Calculated properties

## SrCuF3 (P2/m)
DFT (PBE) results
Sr-site bond length averaged over the 6 nearest neighbours: 2.454 Å